First-principles data

crystal, space group, system, method, remark, result
ZrGe₂O₆, P3̄1m, +6.75% [112̄0]/[0001] shear strain, MACE-MPA-0 (machine-learned potential), -, strain energy 19.61 meV atom⁻¹; τ 8.614 GPa
Sc2GaN3, Immm, -1.2% biaxial strain in the (001) plane, CHGNet 0.3.0 (machine-learned potential), -, strain energy 2.626 meV atom⁻¹; average in-plane stress (tensile positive) -3.277 GPa
BaGeAs2O8, C2/m, -1% biaxial strain in the (001) plane, SevenNet-l3i5+D3(BJ) (machine-learned potential), -, strain energy 1.492 meV atom⁻¹; average in-plane stress (tensile positive) -1.708 GPa
Na₂PbGeSe₄, Cm, "biaxial ε∥ = +0.75%, (010) plane", PBEsol, -, strain energy 0.295 meV atom⁻¹; average in-plane stress (tensile positive) 0.248 GPa
Cd3Zn2STe4, Cm, -1.2% biaxial strain in the (010) plane, PET-MAD-S 1.6 (machine-learned potential), -, strain energy 1.997 meV atom⁻¹; average in-plane stress (tensile positive) -0.900 GPa
Ra₂LaSbO₆, R3̄, "ε_[112̄0] = +0.75%, uniaxial", r2SCAN, doubtful: the reference from which the result counts may be unsound, strain energy -0.084 meV atom⁻¹
Mg₂CdZnSe₄, Cm, "+1.6% (001) biaxial strain, out-of-plane dimension fixed", r2SCAN, -, strain energy 4.726 meV atom⁻¹; average in-plane stress (tensile positive) 1.758 GPa
KRb3Sr4Bi4, I4mm, "+3.6% biaxial strain in the (001) plane, other dimensions held", r2SCAN, -, strain energy 11.46 meV atom⁻¹; average in-plane stress (tensile positive) 0.993 GPa
Y6WO12, R-3, +1.5% biaxial strain in the (11-20) plane, PET-MAD-S 1.6 (machine-learned potential), -, strain energy 4.579 meV atom⁻¹; average in-plane stress (tensile positive) 3.566 GPa
Na₂PtSe₂, Cmc2₁, "ε_[010] = -1.2%, uniaxial", LDA, -, strain energy 0.440 meV atom⁻¹; uniaxial normal stress (compression negative) -0.564 GPa
Cs₂TiBr₅I, I4mm, "biaxial ε∥ = +1%, (110) plane", LDA, -, strain energy 0.463 meV atom⁻¹; average in-plane stress (tensile positive) 0.224 GPa
Mo₂RhCo, Pmmm, "ε = +3.6% along [001], all other strain components zero", PET-MAD-S 1.6 (machine-learned potential), -, strain energy 22.16 meV atom⁻¹; uniaxial normal stress (compression negative) 14.05 GPa
Ga₄AlPAs₄, R3m, "biaxial ε∥ = -0.75%, (0001) plane", GFN1-xTB (tight binding), -, strain energy 1.048 meV atom⁻¹; average in-plane stress (tensile positive) -0.978 GPa
M-type LuTaO4, C2/c, -1.6% biaxial strain in the (001) plane, PBEsol, -, strain energy 5.172 meV atom⁻¹; average in-plane stress (tensile positive) -4.530 GPa
GaAlN2, Pmmn, +3% shear strain between [010] and [001], OFR2, -, strain energy 6.461 meV atom⁻¹; τ 7.777 GPa
Pb₄STe₃, C2/m, "ε_[010] = -0.75%, uniaxial", MACE-MPA-0 (machine-learned potential), -, strain energy 0.259 meV atom⁻¹; uniaxial normal stress (compression negative) -0.328 GPa
CsK2Rb2F5, C2/m, -1% uniaxial strain along [001], PBEsol, -, strain energy 0.191 meV atom⁻¹; uniaxial normal stress (compression negative) -0.281 GPa
orthorhombic GeSe, -, "ε_[010] = +0.5%, uniaxial", r2SCAN+rVV10, -, strain energy 0.097 meV atom⁻¹; uniaxial normal stress (compression negative) 0.259 GPa
ε-InSe, -, "ε = +1.5% along [112̄0], all other strain components zero", LDA, -, strain energy 1.276 meV atom⁻¹; uniaxial normal stress (compression negative) 1.016 GPa
B₃NP₂, Imm2, "ε_[010] = -3%, uniaxial", r2SCAN, -, strain energy 14.65 meV atom⁻¹; uniaxial normal stress (compression negative) -16.42 GPa
zinc-blende InN, -, "ε_[111] = -1.2%, uniaxial", r2SCAN+D4, -, strain energy 1.506 meV atom⁻¹; uniaxial normal stress (compression negative) -2.500 GPa
wurtzite InSb, P63mc, +1.5% uniaxial strain along [0001], PET-OMat-S (machine-learned potential), -, strain energy 1.752 meV atom⁻¹; uniaxial normal stress (compression negative) 1.005 GPa
Mg₂SeTe, R3m, "biaxial ε∥ = -1.2%, (0001) plane", vdW-DF-cx, -, strain energy 2.013 meV atom⁻¹; average in-plane stress (tensile positive) -0.874 GPa
tetragonal scheelite BiVO4, I41/a, "+3% biaxial strain in the (110) plane, other dimensions held", PBEsol, -, strain energy 18.88 meV atom⁻¹; average in-plane stress (tensile positive) 6.369 GPa
B₄P₃Sb, Amm2, "ε_[100] = +0.75%, uniaxial", PBEsol, -, strain energy 0.702 meV atom⁻¹; uniaxial normal stress (compression negative) 2.328 GPa
wurtzite-derived Mg₂PN₃, -, "ε = +1% along [001], all other strain components zero", SCAN+rVV10, -, strain energy 0.570 meV atom⁻¹; uniaxial normal stress (compression negative) 2.124 GPa
Mg₃Zn₄S₅Se₂, R3m, +3.6% [0001]/[112̄0] shear strain, PBEsol, -, strain energy 1.411 meV atom⁻¹; τ 0.580 GPa
In₄AlPAs₄, Imm2, "ε_[100] = +2%, uniaxial", PET-OMAD-S (machine-learned potential), -, strain energy 2.419 meV atom⁻¹; uniaxial normal stress (compression negative) 1.444 GPa
Al₃P₂As, P3m1, "biaxial ε∥ = +1.5%, (0001) plane", PBEsol, -, strain energy 5.115 meV atom⁻¹; average in-plane stress (tensile positive) 2.544 GPa
hexagonal BN, -, +4.5% [11̄00]/[0001] shear strain, GFN1-xTB (tight binding), -, strain energy 0.018 meV atom⁻¹; τ 0.017 GPa
Mg3BN3, P4/mmm, +3% biaxial strain in the (001) plane, r2SCAN, -, strain energy 15.58 meV atom⁻¹; average in-plane stress (tensile positive) 7.580 GPa
Sc₄Se₃STe₂, C2, "biaxial ε∥ = -2%, (010) plane", PBEsol, -, strain energy 8.392 meV atom⁻¹; average in-plane stress (tensile positive) -2.735 GPa